compound & system & functional & remark & result \\
\hline
hydroxylated monoclinic ZrO2(-111), with 4.5 bridging OH per nm² & reaction O-H* + MoCl5 → O-MoCl4* + HCl at a full inhibitor layer of acetylacetone (enol) (bound by Hacac + OH* → C5H7O2* + H2O; 3.0 per nm²), less one molecule per cell,, 1.33 nm² cell, gas at 10 Pa & transition-state theory on r2SCAN+rVV10 & not checked against measurements; from a constrained structure, not a true saddle; the reference layer relaxed to a lower form; the top may be a constrained point on the way into the layer; with estimated vibrations & log10 of the net rate per site in s⁻¹, ignoring competing reactions (250 °C) 0.0; log10 of the net rate per site in s⁻¹, ignoring competing reactions (400 °C) -0.3; log10 of the net rate per site in s⁻¹, ignoring competing reactions (550 °C) -0.5 \\
gas-phase reaction P(iBu)Cl2 → PCl2 + iBu & - & r2SCAN-D4//PBE0-D3(BJ) & - & bond dissociation enthalpy at 298 K 258.8 kJ/mol \\
H/Si(100)-(2×1) with H-Si-Si-H dimers & etch step (*Si)2(*SiH)SiH + HCl(g) → (*Si)2SiHCl + *SiH2 (HCl breaking the Si-Si dimer bond; doped with As; As in place of a subsurface Si, two bonds from the site), cell area 1.18 nm² & rev-vdW-DF2//r2SCAN+rVV10 & not checked against measurements; a state is metallic, and so sensitive to the k-mesh & adsorption energy before reaction (negative if bound) -0.15 eV \\
8-formula-unit cell of α-PbO$_{2}$-phase TiO$_{2}$ containing 1 La and 1 Sb in place of Ti atoms & lowest in energy of the arrangements tried, cell shape and volume relaxed & LDA & the same calculation in r2SCAN+rVV10 missed its lab check; the rutile cell is partly reconstructed; functionals give different forms of the rutile cell; the α-PbO2-type cell is partly reconstructed; these methods wrongly put other TiO2 phases below rutile; the α-PbO2-type cell's phonons weren't tested & energy relative to the rutile phase -112.5 meV per formula unit \\